Within rev-vdW-DF2, the reaction SiH3SiH* → SiH3* + SiH* on Si-terminated ZrSi2(021) (axes c < a < b) (remark: the barrier may be far too high, as the path may not begin at the reactant's lowest pose; the path may not begin at the reactant's pose) is found to have a transition-state Si–Si bond length for the bond being broken of 2.57 Å, a modulus of the imaginary harmonic frequency of the transition structure on a rigid slab of 121 cm-1, a transition-state net Bader charge of the adsorbate of -0.36 e and a ZPE correction to Ea,fwd of -0.02 eV.
Within rev-vdW-DF2, cleavage of Si₂H₆* to 2 SiH₃* on Si-terminated NbSi₂(101̄2) at 3.9 N(CH₃)₂ nm⁻² precoverage (1.53 nm² surface supercell) (remark: the layer rearranges into a higher form than its reference, and a lower one may exist; an earlier saddle may be higher) is found to have a transition-state Si–Si bond length for the bond being broken of 3.36 Å, a modulus of the imaginary harmonic frequency of the transition structure on a rigid slab of 77 cm-1, a transition-state net Bader charge of the adsorbate of -0.82 e and a ZPE correction to Ea,fwd of 0.00 eV.
Within rev-vdW-DF2, the bond-breaking step Si₃H₈* → SiH₃SiH₂* + SiH₃* on Co/Si-terminated CoSi(100) with a pre-adsorbed iPr-dad layer of 0.6 nm⁻² (1.56 nm² cell, iPr-dad: 1,4-diisopropyl-1,4-diazabutadiene) is found to have a transition-state Si–Si bond length for the bond being broken of 3.52 Å, a modulus of the imaginary harmonic frequency of the transition structure on a rigid slab of 132 cm-1, a transition-state net Bader charge of the adsorbate of -0.01 e and a ZPE correction to Ea,fwd of -0.01 eV.